amorphous Ga-Zn oxide (Ga:Zn = 1:5), O atom (bonded to 1 Ga and 3 Zn at 1.87 to 2.28 Å), defect-free, quenched sample 6 / r2SCAN meta-GGA (remark: such values missed their lab check; a learned potential made the glass) / quadrupole coupling C_Q of ¹⁷O 3.27 MHz / field-gradient asymmetry η 0.67
reaction Hf(N(CH3)2)4(NH2)* → Hf(N(CH3)2)3(NH2)* + N(CH3)2* on Hf/N-terminated HfN(100) / rev-vdW-DF2 / Hf-N distance in the transition state (breaking bond) 3.88 Å / magnitude of the transition state's imaginary frequency (rigid slab) 119 cm-1 / net Bader charge on the adsorbate in the transition state -1.17 e / zero-point correction to the forward barrier -0.08 eV
amorphous In-Ga-Zn oxide (In:Ga:Zn = 3:1:1), O atom (bonded to 3 In and 1 Ga; 3.02 Å from the defect) at an O vacancy holding two H (charge +2; as one H on metal and a hydroxyl; the missing O was bonded to 3 In and 1 Zn; nearest metals In at 2.1 Å, In at 2.2 Å, Zn at 2.7 Å, In at 2.7 Å and Zn at 2.9 Å) / r2SCAN meta-GGA (remark: such values missed their lab check; a learned potential made the glass) / quadrupole coupling C_Q of ¹⁷O -1.16 MHz / field-gradient asymmetry η 0.72
BN in F-43m, Si on B's site next to a vacancy of N, charge 0, spin 1, about C3v symmetry, nucleus: N with 4 B at 1.54 to 1.57 Å, 2.8 Å from the atom with the most spin, mean of 6 alike / r2SCAN on HSE06 geometries / net spin on the atom (in its Voronoi cell) 0.041 electrons
bare amorphous Al2O3 substrate, Cl atom (bonded to Zr; 3.9 Å above the adsorbate-free surface's top heavy atom) of intact adsorbed ZrCl4, surface coverage 0.90 nm⁻² / r2SCAN ΔSCF on r2SCAN+rVV10 geometries (remark: its lab check passed, but had no case like this; one small patch, and a learned potential made the glass; at best metastable, as a reacted form is lower) / core-level Cl 2p3/2 binding energy (from the vacuum level of the adsorbate-free surface, calibrated to one measured line) 204.11 eV
second transition state in the aqueous oxidation of the Si-Si bond of SiH(SiH3)(OH)-SiH3 (a cluster model of silicon) by H2O2 with F⁻, 3 further explicit waters, etchant at 1 mol/L, its parts already together, multistep oxidation; at this point: Si-O forms, Si-Si breaks, O-O breaks and H transfer / B3LYP-D4/C-PCM / Si-Si distance (bond to the leaving group) 2.507 Å / magnitude of the imaginary frequency 427 cm-1
Zr(NMe2)4 adsorbed on fluorinated bixbyite In2O3(111), with 3.4 bridging F per nm², molecular adsorbate, areal density 0.56 nm⁻² / RPBE-D3//r2SCAN+rVV10 (remark: not checked against measurements; a bond of the surface opens) / adsorption energy (negative if bound) -2.36 eV
second transition state in the aqueous cleavage of the Sn-O bond of Sn(CH3)(OH)2-OSn(OH)2CH3 (a cluster model of a tin-oxo resist) by HBr, 3 further explicit waters, etchant at 1 mol/L, its parts already together, a path on which the metal first binds the new group; at this point: Sn-O breaks / B3LYP-D4/C-PCM / Sn-O distance (bond to the leaving group) 3.077 Å / magnitude of the imaginary frequency 50 cm-1
CaF2 in Fm-3m, vacancy of Ca next to interstitial F, charge -1, C3v symmetry, local vibrational mode: the only one, mainly a stretch of F-F / PBEsol at r2SCAN's lattice (remark: the structure may be metastable in r2SCAN) / harmonic wavenumber 890 cm-1
reaction Ni(tmeda)Cl2* → Ni(tmeda)Cl* + Cl* on Ni/Si-terminated NiSi(111) precovered with 5.2 Cl per nm², 1.54 nm² cell, tmeda: tetramethylethylenediamine / optB88-vdW//rev-vdW-DF2 (remark: the same calculation in rev-vdW-DF2 missed its lab check on clean surfaces' barriers; the layer rearranges into a higher form than its reference, and a lower one may exist; the search may have missed a lower arrangement of the layer; any barrier to entering the layer is left out) / energy of the transition state relative to the gas-phase reactant -1.37 eV
a Si dangling bond (backed by three Si) near the interface of Al2O3 on Si(001), 0.9 Å into the Si from interface 1, the upper (001) face of Si against Al2O3, total charge -1, reaction: Si-H + H in a bond of the channel → bare Si + H2 / HISS (remark: one path at one site in one model; the bonds that change differ from those named; the same calculation in HSE06 missed its lab check) / energy of the initial state relative to the neutral dangling bond alone, H2 in the gas and an electron at the conduction edge of Si -0.96 eV / energy of the transition state relative to the neutral dangling bond alone, H2 in the gas and an electron at the conduction edge of Si 1.36 eV
amorphous ternary oxide containing indium and zinc in a mole ratio of 1 to 3, O atom (bonded to 1 In and 3 Zn; 2.97 Å from the defect) at an O vacancy (charge +2; the missing O was bonded to 2 In and 2 Zn; nearest metals Zn at 2.1 Å, Zn at 2.5 Å, In at 2.5 Å, Zn at 2.9 Å and In at 2.9 Å) / r2SCAN meta-GGA (remark: such values missed their lab check; a learned potential made the glass; includes a lasting rearrangement of the glass) / quadrupole coupling C_Q of ¹⁷O -1.89 MHz / field-gradient asymmetry η 0.57